| Formula | Case | Functional | Remark | Net Ni growth per cycle (100 °C) [atoms/nm²] | Net Ni growth per cycle (200 °C) [atoms/nm²] |
|---|---|---|---|---|---|
| thermal ALD of Ni on Ni(111) from Ni(iPr-dad)2, then N2O | doses: 10 Pa for 2 s then 100 Pa for 10 s, with 5 s purges, iPr-dad: 1,4-diisopropyl-1,4-diazabutadiene | a mean-field microkinetic model on r2SCAN+rVV10//rev-vdW-DF2 (worse than guessing on published processes) | this model missed its lab check; the model has no sink for the precursor's carbon, so any that stays limits growth; no growth of Ni, with solid C favoured; that may be false, as this functional puts deposition too far uphill | 0.00 | 0.00 |